Bi4SeTe5 (space group #166) by optB88-vdW => heat of formation -0.26 eV per atom
NiIn3 (space group Pm-3m) by DFT (LDA) => heat of formation 0.20 eV per atom
CaCu5-type lanthanum pentanickel by DFT (PBEsol) => heat of formation -0.27 eV per atom [experiment: formation enthalpy = -159.1 kJ/mol (298 K, HCl solution calorimetry)]
HfZr2O6 (space group P-3m1) by DFT (LDA) (remark: doubtful: it includes the strain energy of another functional's geometry) => heat of formation -3.85 eV per atom
Al4PAs3 (space group #25) by MACE-MPA-0+D3(BJ) (machine-learned potential) => heat of formation -0.46 eV per atom
monoclinic TaBiBa2O6 by BLYP => heat of formation -2.75 eV per atom
HfSi3O8 (space group #156) by DFT (r2SCAN) => heat of formation -3.12 eV per atom
InScN2 (space group #8) by revTPSS (remark: doubtful: it includes the strain energy of another functional's geometry) => heat of formation -0.75 eV per atom
SbBN2 (space group #164) by rev-vdW-DF2 => heat of formation 0.39 eV per atom
Ta2LiNaO6 (space group #146) by DFT (r2SCAN) (remark: doubtful: it includes the strain energy of another functional's geometry) => heat of formation -2.93 eV per atom
NiZrH2 (space group #65) by PET-OMat-S (machine-learned potential) => heat of formation -0.34 eV per atom
PbSn2SiO8 (space group #5) by DFT (PBEsol) (remark: doubtful: it includes the strain energy of another functional's geometry) => heat of formation -1.62 eV per atom
LaSb3O8 (space group #8) by MACE-MPA-0 (machine-learned potential) => heat of formation -1.99 eV per atom
Pt8Co5Fe3 (space group #38) by PET-OMat-S (machine-learned potential) => heat of formation -0.15 eV per atom
GaIn2P2As (space group #156) by DFT (r2SCAN) => heat of formation -0.40 eV per atom
Ca2TiSnO6 (space group I4/m) by MACE-MPA-0 (machine-learned potential) => heat of formation -2.81 eV per atom
WTa3O8 (space group Cmmm) by DFT (r2SCAN) (remark: doubtful: it includes the strain energy of another functional's geometry) => heat of formation -2.61 eV per atom
Al3Y2N5 (space group #71) by PET-MAD-S 1.6 (machine-learned potential) => heat of formation -1.35 eV per atom
WCrO6 (space group P4212) by DFT (PBE) (remark: doubtful: it includes the strain energy of another functional's geometry) => heat of formation -1.77 eV per atom
AuPt (space group #221) by optB88-vdW => heat of formation 0.11 eV per atom
NiCu2Al (space group Cmmm) by DFT (PBE) => heat of formation -0.17 eV per atom
VNa3Sb2Cl2 (space group #42) by DFT (PBE) => heat of formation -0.66 eV per atom
GaAl3O6 (space group #146) by WC => heat of formation -2.92 eV per atom
TiPN3 (space group #38) by PET-OMAD-S (machine-learned potential) => heat of formation -0.97 eV per atom